missing O atom near the interface of amorphous La2O3 with amorphous HfO2 (3.5 Å from interface 2 in a-La2O3, coordinated by 4 La) was studied in HSE06 hybrid DFT (remark: one site in one model; a nearby site is lower; a lower state of another sort isn't counted; not converged with the cell's size; a lower structure may be missing; this method missed its lab check), where its thermodynamic charge-state transition energy (+2/+1) measured from the valence band top of amorphous La2O3 equals 3.65 eV, its thermodynamic transition level (+2/+1), energy below the conduction band minimum of amorphous La2O3 equals 1.07 eV, its thermodynamic charge-state transition energy (+2/+1) measured from the valence band top of amorphous HfO2 equals 4.37 eV and its thermodynamic transition level (+2/+1), energy below the conduction band minimum of amorphous HfO2 equals 1.18 eV.